Formula, Space group, Case, Theory, Remark, Result
HfRh3, Pm-3m, "(111) surface, 6.8 Å film", r2SCAN, doubtful: it includes the strain energy of another functional's geometry, surface energy γ 2.3 J/m²
IrCoGeSi, P21, "(001) surface, 14.3 Å film", MACE-MPA-0 (machine-learned potential), -, surface energy γ 1.8 J/m²
hafnium zirconium nitride HfZrN₂, "P4/mmm, no. 123", "(110) facet, 6.8 Å film", PW91, -, calculated energy band gap 0.0 eV
In₈AsPSb₆, "Imm2, no. 44", -, PBE, -, excess enthalpy over a mechanical mixture of Amm2 In₄AsSb₃ and Amm2 In₄PSb₃ 0.182 meV atom⁻¹
sinoite (Si₂N₂O), -, "neutral Vac(N), 30-atom cell, from the pure elements", PBE+D4, doubtful: it includes the strain energy of another functional's geometry, formation energy 5.6 eV
intermetallic Ba₃Sr, "Fm3̄m, no. 225", "(110) facet, 6.8 Å film", PBE, doubtful: it includes the strain energy of another functional's geometry, surface energy γ 0.3 J/m²
InGaAlAs3, P3m1, "(11-20) surface, 8.2 Å film", PBEsol+D3, -, ionization potential 5.1 eV
Mn3ZnF8, P2/m, -, LDA+U, -, calculated energy band gap 2.2 eV